Simulation summary

When La<sub>4</sub>CoGa<sub>12</sub> [Im-3m] is calculated with r2SCAN meta-GGA, the average net Bader charge per La atom is 1.28 e, the average net Bader charge per Co atom is -0.35 e and the average net Bader charge per Ga atom is -0.40 e.

We ran r2SCAN meta-GGA on CaNiPt<sub>3</sub>B [Cmmm] and found that its average net Bader charge per Ca atom is 1.47 e, its average net Bader charge per Ni atom is 0.15 e, its average net Bader charge per Pt atom is -0.65 e and its average net Bader charge per B atom is 0.33 e.

We ran r2SCAN meta-GGA on Mo2Fe5SiB2 [P4/mbm] and found that its average net Bader charge per Mo atom is 0.72 e, its average net Bader charge per Fe atom is -0.06 e, its average net Bader charge per Si atom is 0.15 e and its average net Bader charge per B atom is -0.64 e.

When C5H5O2N3 [P21/m] is calculated with r2SCAN+rVV10, the average net Bader charge per C atom is 0.93 e, the average net Bader charge per H atom is 0.13 e, the average net Bader charge per O atom is -1.23 e and the average net Bader charge per N atom is -0.95 e.

We ran r2SCAN meta-GGA on SrCu<sub>12</sub> [I4/mmm] and found that its average net Bader charge per Sr atom is 1.35 e and its average net Bader charge per Cu atom is -0.11 e.

We ran r2SCAN meta-GGA on SrPt<sub>5</sub>Al<sub>2</sub> [Immm] and found that its average net Bader charge per Sr atom is 1.44 e, its average net Bader charge per Pt atom is -1.14 e and its average net Bader charge per Al atom is 2.13 e.

We ran r2SCAN meta-GGA on Sr<sub>3</sub>Au<sub>3</sub>Ge<sub>2</sub> [Cmcm] and found that its average net Bader charge per Sr atom is 1.43 e, its average net Bader charge per Au atom is -1.06 e and its average net Bader charge per Ge atom is -0.56 e.

When MgIn<sub>2</sub>GaSn<sub>2</sub> [Ibam] is calculated with r2SCAN meta-GGA, the average net Bader charge per Mg atom is 1.51 e, the average net Bader charge per In atom is 0.08 e, the average net Bader charge per Ga atom is -0.11 e and the average net Bader charge per Sn atom is -0.78 e.

We ran r2SCAN+rVV10 on RbPb<sub>2</sub>LaCl<sub>8</sub> [Pmmm] and found that its average net Bader charge per Rb atom is 0.85 e, its average net Bader charge per Pb atom is 1.39 e, its average net Bader charge per La atom is 2.15 e and its average net Bader charge per Cl atom is -0.72 e.

When CePaCo2P2 [P-3m1] is calculated with r2SCAN meta-GGA, the average net Bader charge per Ce atom is 1.52 e, the average net Bader charge per Pa atom is 1.62 e, the average net Bader charge per Co atom is -0.40 e and the average net Bader charge per P atom is -1.17 e.

When Yb2SiS4 [P21/m] is calculated with r2SCAN meta-GGA, the average net Bader charge per Yb atom is 1.56 e, the average net Bader charge per Si atom is 2.69 e and the average net Bader charge per S atom is -1.46 e.

We ran r2SCAN+rVV10 on C14H10AgN5O3S2 [P2/c] and found that its average net Bader charge per Ag atom is 0.65 e, its average net Bader charge per C atom is 0.27 e, its average net Bader charge per O atom is -0.58 e, its average net Bader charge per N atom is -0.89 e, its average net Bader charge per H atom is 0.13 e and its average net Bader charge per S atom is 0.24 e.

We ran r2SCAN+rVV10 on C<sub>14</sub>H<sub>12</sub>CuN<sub>2</sub>O<sub>10</sub> [P-1] and found that its average net Bader charge per N atom is -1.32 e, its average net Bader charge per H atom is 0.39 e, its average net Bader charge per Cu atom is 1.21 e, its average net Bader charge per C atom is 0.65 e and its average net Bader charge per O atom is -1.24 e.

When CrPSe2S2 [C2/m] is calculated with r2SCAN+rVV10, the average net Bader charge per Cr atom is 1.30 e, the average net Bader charge per P atom is 1.09 e, the average net Bader charge per Se atom is -0.44 e and the average net Bader charge per S atom is -0.75 e.

When RuRh8 [I4/mmm] is calculated with r2SCAN meta-GGA, the average net Bader charge per Ru atom is 0.27 e and the average net Bader charge per Rh atom is -0.03 e.

When Zr<sub>4</sub>ZnAlC<sub>2</sub> [P-6m2] is calculated with r2SCAN meta-GGA, the average net Bader charge per Zr atom is 1.59 e, the average net Bader charge per Zn atom is -1.03 e, the average net Bader charge per Al atom is -0.96 e and the average net Bader charge per C atom is -2.19 e.

When Hf<sub>4</sub>ZnC<sub>2</sub>N [R-3m] is calculated with r2SCAN meta-GGA, the average net Bader charge per Hf atom is 1.86 e, the average net Bader charge per Zn atom is -1.09 e, the average net Bader charge per C atom is -2.20 e and the average net Bader charge per N atom is -1.93 e.

We ran r2SCAN meta-GGA on YSc<sub>3</sub>Au<sub>2</sub> [Pmc2<sub>1</sub>] and found that its average net Bader charge per Y atom is 1.55 e, its average net Bader charge per Sc atom is 1.47 e and its average net Bader charge per Au atom is -2.99 e.

We ran r2SCAN meta-GGA on CaYGa<sub>3</sub>O<sub>7</sub> [Cmm2] and found that its average net Bader charge per Ca atom is 1.66 e, its average net Bader charge per Y atom is 2.31 e, its average net Bader charge per Ga atom is 1.88 e and its average net Bader charge per O atom is -1.37 e.

We ran r2SCAN meta-GGA on Zr2ZnSi [P21/m] and found that its average net Bader charge per Zr atom is 1.39 e, its average net Bader charge per Zn atom is -1.17 e and its average net Bader charge per Si atom is -1.61 e.

When Ga(NH<sub>3</sub>)<sub>3</sub>F<sub>3</sub> [P2<sub>1</sub>/c] is calculated with r2SCAN+rVV10, the average net Bader charge per Ga atom is 2.02 e, the average net Bader charge per N atom is -1.24 e, the average net Bader charge per H atom is 0.46 e and the average net Bader charge per F atom is -0.81 e.

We ran r2SCAN+rVV10 on C<sub>10</sub>H<sub>7</sub>BF<sub>2</sub>N<sub>2</sub>O<sub>2</sub> [P-1] and found that its average net Bader charge per C atom is 0.38 e, its average net Bader charge per H atom is 0.12 e, its average net Bader charge per B atom is 2.45 e, its average net Bader charge per O atom is -1.25 e, its average net Bader charge per N atom is -1.42 e and its average net Bader charge per F atom is -0.86 e.

When Er-124 (Ba2ErCu4O8) is calculated with r2SCAN meta-GGA, the average net Bader charge per Ba atom is 1.56 e, the average net Bader charge per Er atom is 2.21 e, the average net Bader charge per Cu atom is 1.11 e and the average net Bader charge per O atom is -1.22 e.

We ran r2SCAN meta-GGA on ScMnP [Pnma] and found that its average net Bader charge per Sc atom is 1.51 e, its average net Bader charge per Mn atom is 0.29 e and its average net Bader charge per P atom is -1.80 e.

We ran r2SCAN+rVV10 on Na<sub>2</sub>LaAcS<sub>4</sub> [P2/m] and found that its average net Bader charge per Na atom is 0.87 e, its average net Bader charge per La atom is 1.92 e, its average net Bader charge per Ac atom is 2.04 e and its average net Bader charge per S atom is -1.42 e.

When NaAgCeCl<sub>6</sub> [P-31c] is calculated with r2SCAN+rVV10, the average net Bader charge per Na atom is 0.89 e, the average net Bader charge per Ag atom is 0.66 e, the average net Bader charge per Ce atom is 2.22 e and the average net Bader charge per Cl atom is -0.63 e.

We ran r2SCAN meta-GGA on Mg2Rh5GaP2 [P4/mbm] and found that its average net Bader charge per Mg atom is 1.66 e, its average net Bader charge per Rh atom is -0.63 e, its average net Bader charge per Ga atom is 0.37 e and its average net Bader charge per P atom is -0.28 e.

We ran r2SCAN meta-GGA on Fe<sub>2</sub>NiPd<sub>6</sub> [Fmmm] and found that its average net Bader charge per Fe atom is 0.81 e, its average net Bader charge per Ni atom is 0.16 e and its average net Bader charge per Pd atom is -0.30 e.

When Rb<sub>2</sub>KTl<sub>3</sub>Cl<sub>6</sub> [C2/m] is calculated with r2SCAN+rVV10, the average net Bader charge per Rb atom is 0.85 e, the average net Bader charge per K atom is 0.85 e, the average net Bader charge per Tl atom is 0.73 e and the average net Bader charge per Cl atom is -0.79 e.

We ran r2SCAN+rVV10 on KNaRuCl<sub>6</sub> [P-31c] and found that its average net Bader charge per K atom is 0.87 e, its average net Bader charge per Na atom is 0.88 e, its average net Bader charge per Ru atom is 1.46 e and its average net Bader charge per Cl atom is -0.54 e.

When CsAgPtF<sub>6</sub> [P312] is calculated with r2SCAN meta-GGA, the average net Bader charge per Cs atom is 0.96 e, the average net Bader charge per Ag atom is 0.81 e, the average net Bader charge per Pt atom is 2.02 e and the average net Bader charge per F atom is -0.63 e.

We ran r2SCAN meta-GGA on NbNi<sub>6</sub>In [P4/mmm] and found that its average net Bader charge per Nb atom is 1.28 e, its average net Bader charge per Ni atom is -0.30 e and its average net Bader charge per In atom is 0.53 e.